Computed values

We ran r²SCAN on PtThSe in P4/nmm, No. 129 and found that its mean atomic volume is 23.5 A^3/atom.
We ran r²SCAN on YGaS2 in R3m, No. 160 and found that its mean atomic volume is 24.6 A^3/atom.
We ran r²SCAN on In2Ga2Si3O10 in Fdd2, No. 43 and found that its mean atomic volume is 16.8 A^3/atom.
When chalcopyrite CuBSe2 is calculated with r²SCAN+rVV10, the mean atomic volume is 16.7 A^3/atom.